Computed values

MgLaCu2Ga2 in P-3m1, (10-10) surface, 11.0 Å film by HISS => computed VBM–CBM gap 0.00 eV
trititanium aluminide (Ti3Al) in #59 by HSEsol => computed VBM–CBM gap 0.00 eV [measured: Ti3Al (P63/mmc): band gap 0 eV (metallic, no gap)]
ullmannite-type IrBiSe by r2SCAN+D3(BJ)-ATM => computed VBM–CBM gap 0.82 eV
TiNbCo2Si2 in #8 by DFT (PBEsol) => computed VBM–CBM gap 0.00 eV